DFT results

We ran r2SCAN+rVV10 on GaCsSe$_3$ (P2$_1$/c, monoclinic) and found that its shear modulus of elasticity is 7.2 GPa, its tensile modulus is 18.7 GPa, its Poisson ratio is 0.30, its mass per unit volume is 4.60 g cm⁻³, its bulk modulus is 15.2 GPa and its elastic anisotropy (universal index) is 1.8.
When Co$_3$TaSc$_2$ (Cmmm, orthorhombic) is calculated with r²SCAN, the shear modulus of elasticity is 81.5 GPa, the tensile modulus is 204 GPa, the Poisson ratio is 0.25, the mass per unit volume is 8.18 g cm⁻³, the bulk modulus is 136 GPa and the elastic anisotropy (universal index) is 0.01.
We ran r²SCAN on Y$_3$BS$_2$ (Fddd, orthorhombic) and found that its shear modulus of elasticity is 63.7 GPa, its tensile modulus is 154 GPa, its Poisson ratio is 0.21, its mass per unit volume is 4.53 g cm⁻³, its bulk modulus is 88.0 GPa and its elastic anisotropy (universal index) is 0.26.
When In$_{12}$MgCa$_3$ (P4/mmm, tetragonal) is calculated with r²SCAN, the shear modulus of elasticity is 20.4 GPa, the tensile modulus is 52.7 GPa, the Poisson ratio is 0.29, the mass per unit volume is 6.23 g cm⁻³, the bulk modulus is 42.4 GPa and the elastic anisotropy (universal index) is 0.09.
We ran r2SCAN+rVV10 on Na4BaSi2Se6 (C2) and found that its shear modulus of elasticity is 17.2 GPa, its tensile modulus is 42.7 GPa, its Poisson ratio is 0.24, its mass per unit volume is 3.73 g cm⁻³, its bulk modulus is 27.6 GPa and its elastic anisotropy (universal index) is 0.41.
We ran r²SCAN on BaSiF$_6$ (R$\bar{3}$m, rhombohedral) and found that its shear modulus of elasticity is 28.8 GPa, its tensile modulus is 74.8 GPa, its Poisson ratio is 0.30, its mass per unit volume is 4.44 g cm⁻³, its bulk modulus is 62.4 GPa and its elastic anisotropy (universal index) is 0.85. Experiment gives it a density of 4.29 g/cm³ (rhombohedral).
We ran r2SCAN+rVV10 on Er4Sb3 (I-43d) and found that its shear modulus of elasticity is 35.5 GPa, its tensile modulus is 92.4 GPa, its Poisson ratio is 0.30, its mass per unit volume is 9.33 g cm⁻³, its bulk modulus is 77.4 GPa and its elastic anisotropy (universal index) is 0.24.
When SnNiY (P$\bar{6}$2m, hexagonal) is calculated with r²SCAN, the shear modulus of elasticity is 58.7 GPa, the tensile modulus is 148 GPa, the Poisson ratio is 0.26, the mass per unit volume is 7.43 g cm⁻³, the bulk modulus is 101 GPa and the elastic anisotropy (universal index) is 0.26.
When Al$_2$Ni$_2$Se$_5$ (P$\bar{3}$m1, trigonal) is calculated with r2SCAN+rVV10, the shear modulus of elasticity is 24.5 GPa, the tensile modulus is 62.1 GPa, the Poisson ratio is 0.27, the mass per unit volume is 4.99 g cm⁻³, the bulk modulus is 40.5 GPa and the elastic anisotropy (universal index) is 2.0.
When MnSr$_5$N$_5$ (C2/m, monoclinic) is calculated with r²SCAN, the shear modulus of elasticity is 25.8 GPa, the tensile modulus is 65.7 GPa, the Poisson ratio is 0.27, the mass per unit volume is 4.02 g cm⁻³, the bulk modulus is 46.9 GPa and the elastic anisotropy (universal index) is 0.97.
When ZnRh$_3$Mg$_3$ (Cmmm, orthorhombic) is calculated with r²SCAN, the shear modulus of elasticity is 49.9 GPa, the tensile modulus is 129 GPa, the Poisson ratio is 0.29, the mass per unit volume is 6.56 g cm⁻³, the bulk modulus is 101 GPa and the elastic anisotropy (universal index) is 0.10.
When AuBaF$_6$ (P$\bar{1}$, triclinic) is calculated with r²SCAN, the shear modulus of elasticity is 22.9 GPa, the tensile modulus is 58.0 GPa, the Poisson ratio is 0.27, the mass per unit volume is 6.34 g cm⁻³, the bulk modulus is 40.0 GPa and the elastic anisotropy (universal index) is 1.1.
We ran r²SCAN on Pt$_2$RhLa$_4$ (C2/m, monoclinic) and found that its shear modulus of elasticity is 15.1 GPa, its tensile modulus is 40.9 GPa, its Poisson ratio is 0.35, its mass per unit volume is 8.49 g cm⁻³, its bulk modulus is 44.1 GPa and its elastic anisotropy (universal index) is 0.96.
We ran r²SCAN on Al$_2$Zn$_2$Ba (I4/mmm, tetragonal) and found that its shear modulus of elasticity is 30.2 GPa, its tensile modulus is 75.8 GPa, its Poisson ratio is 0.26, its mass per unit volume is 4.69 g cm⁻³, its bulk modulus is 51.8 GPa and its elastic anisotropy (universal index) is 0.27.
When Na3AlAs2 (Ibam) is calculated with r²SCAN, the shear modulus of elasticity is 15.2 GPa, the tensile modulus is 37.9 GPa, the Poisson ratio is 0.25, the mass per unit volume is 2.82 g cm⁻³, the bulk modulus is 23.8 GPa and the elastic anisotropy (universal index) is 0.84. When Na3AlAs2 (Ibam) is measured, the density is 2.8 g/cm³ (orthorhombic, calculated from lattice parameters, X-ray).
We ran r²SCAN on Al$_2$NbSc (P4/mmm, tetragonal) and found that its shear modulus of elasticity is 58.8 GPa, its tensile modulus is 150 GPa, its Poisson ratio is 0.28, its mass per unit volume is 4.50 g cm⁻³, its bulk modulus is 113 GPa and its elastic anisotropy (universal index) is 2.1.
We ran r2SCAN+rVV10 on Ge$_2$O$_3$ (R$\bar{3}$, rhombohedral) and found that its shear modulus of elasticity is 32.3 GPa, its tensile modulus is 80.6 GPa, its Poisson ratio is 0.25, its mass per unit volume is 4.86 g cm⁻³, its bulk modulus is 28.6 GPa and its elastic anisotropy (universal index) is 11.
When Cu$_9$Mg$_2$Yb (P6$_3$/mmc, hexagonal) is calculated with r²SCAN, the shear modulus of elasticity is 48.7 GPa, the tensile modulus is 127 GPa, the Poisson ratio is 0.30, the mass per unit volume is 7.73 g cm⁻³, the bulk modulus is 108 GPa and the elastic anisotropy (universal index) is 0.06.
We ran r²SCAN on PdCu2Ag (P4/mmm) and found that its shear modulus of elasticity is 45.0 GPa, its tensile modulus is 123 GPa, its Poisson ratio is 0.36, its mass per unit volume is 10.3 g cm⁻³, its bulk modulus is 149 GPa and its elastic anisotropy (universal index) is 3.2.
When ZnNi$_2$Ti$_3$ (P4/mmm, tetragonal) is calculated with r²SCAN, the shear modulus of elasticity is 50.6 GPa, the tensile modulus is 136 GPa, the Poisson ratio is 0.34, the mass per unit volume is 6.39 g cm⁻³, the bulk modulus is 143 GPa and the elastic anisotropy (universal index) is 1.1.
When InAu$_2$Mg$_7$ (I4/mmm, tetragonal) is calculated with r²SCAN, the shear modulus of elasticity is 28.2 GPa, the tensile modulus is 72.3 GPa, the Poisson ratio is 0.28, the mass per unit volume is 5.19 g cm⁻³, the bulk modulus is 54.9 GPa and the elastic anisotropy (universal index) is 0.26.
When Sr3InGaSn2 (Imm2) is calculated with r²SCAN, the shear modulus of elasticity is 26.0 GPa, the tensile modulus is 63.5 GPa, the Poisson ratio is 0.22, the mass per unit volume is 4.99 g cm⁻³, the bulk modulus is 37.5 GPa and the elastic anisotropy (universal index) is 0.30.
When Al$_2$Zr$_6$P (P$\bar{6}$2m, hexagonal) is calculated with r²SCAN, the shear modulus of elasticity is 59.9 GPa, the tensile modulus is 154 GPa, the Poisson ratio is 0.29, the mass per unit volume is 5.70 g cm⁻³, the bulk modulus is 119 GPa and the elastic anisotropy (universal index) is 0.77.
We ran r2SCAN+rVV10 on Bi$_4$SiTe$_7$ (P$\bar{3}$m1, trigonal) and found that its shear modulus of elasticity is 20.9 GPa, its tensile modulus is 51.3 GPa, its Poisson ratio is 0.23, its mass per unit volume is 7.34 g cm⁻³, its bulk modulus is 30.0 GPa and its elastic anisotropy (universal index) is 1.5.
We ran r²SCAN on Cd$_2$MgO$_3$ (P$\bar{3}$m1, trigonal) and found that its shear modulus of elasticity is 66.5 GPa, its tensile modulus is 174 GPa, its Poisson ratio is 0.31, its mass per unit volume is 6.97 g cm⁻³, its bulk modulus is 151 GPa and its elastic anisotropy (universal index) is 0.04.
When ZnFe$_4$Mn (P$\bar{3}$m1, trigonal) is calculated with r²SCAN, the shear modulus of elasticity is 52.8 GPa, the tensile modulus is 140 GPa, the Poisson ratio is 0.32, the mass per unit volume is 7.71 g cm⁻³, the bulk modulus is 129 GPa and the elastic anisotropy (universal index) is 5.4.
When AlIn$_2$Sr$_2$ (C2/m, monoclinic) is calculated with r²SCAN, the shear modulus of elasticity is 24.3 GPa, the tensile modulus is 59.9 GPa, the Poisson ratio is 0.23, the mass per unit volume is 4.65 g cm⁻³, the bulk modulus is 36.9 GPa and the elastic anisotropy (universal index) is 0.34.
We ran r²SCAN on CrPdS$_2$ (P6$_3$/mmc, hexagonal) and found that its shear modulus of elasticity is 46.6 GPa, its tensile modulus is 119 GPa, its Poisson ratio is 0.27, its mass per unit volume is 5.66 g cm⁻³, its bulk modulus is 74.3 GPa and its elastic anisotropy (universal index) is 2.4.
We ran r²SCAN on Ag$_2$PtPd (P6$_3$/mmc, hexagonal) and found that its shear modulus of elasticity is 53.3 GPa, its tensile modulus is 144 GPa, its Poisson ratio is 0.35, its mass per unit volume is 13.4 g cm⁻³, its bulk modulus is 162 GPa and its elastic anisotropy (universal index) is 0.68.
When Ni$_2$LaBaAs$_2$ (P$\bar{3}$m1, trigonal) is calculated with r²SCAN, the shear modulus of elasticity is 38.5 GPa, the tensile modulus is 99.9 GPa, the Poisson ratio is 0.30, the mass per unit volume is 6.77 g cm⁻³, the bulk modulus is 81.2 GPa and the elastic anisotropy (universal index) is 0.07.
We ran r2SCAN+rVV10 on C$_4$H$_8$CuO$_6$ (P$\bar{1}$, triclinic) and found that its shear modulus of elasticity is 9.0 GPa, its tensile modulus is 23.7 GPa, its Poisson ratio is 0.31, its mass per unit volume is 2.04 g cm⁻³, its bulk modulus is 20.9 GPa and its elastic anisotropy (universal index) is 0.90.
When Rh$_2$Mg$_2$Ge (Immm, orthorhombic) is calculated with r²SCAN, the shear modulus of elasticity is 43.1 GPa, the tensile modulus is 114 GPa, the Poisson ratio is 0.32, the mass per unit volume is 6.46 g cm⁻³, the bulk modulus is 97.8 GPa and the elastic anisotropy (universal index) is 1.2.